Simulation summary

With HSE06, we obtain for near-interface Ga_Hf in an a-HfO₂/a-In₃GaZn₂O₈ stack (1.2 Å into the amorphous HfO2 from interface 2, at a site bonded to 6 O) (remark: one site in one model; a metastable level; involves a charge at which the stack's own anions bond to each other; this method missed its lab check) a (+1/0) charge transition level above the a-In₃GaZn₂O₈ VBM of 2.14 eV, a depth of the (+1/0) defect level below the conduction band edge of amorphous In₃GaZn₂O₈ of 0.13 eV, a (+1/0) charge transition level above the a-HfO₂ VBM of 2.09 eV and a depth of the (+1/0) defect level below the conduction band edge of amorphous HfO₂ of 3.47 eV.